Calculated properties

According to DFT-PBEsol, NiCo₇ (Fm3̄m) has a magnetic moment of 1.49 Bohr magnetons per atom.

According to r2SCAN+D3(BJ), HfVSn2S8 (P3m1) (+0.5% biaxial strain in the (0001) plane) has a magnetic moment of 0.08 Bohr magnetons per atom.

According to DFT-r2SCAN, CuNi₂Co₇ (P3m1) (at a pressure of 12 GPa) has a magnetic moment of 1.36 Bohr magnetons per atom.

According to vdW-DF-cx, IrFe₄Ti (F4̄3m) (under uniaxial strain of +2.4% in the [001] direction) has a magnetic moment of 1.13 Bohr magnetons per atom.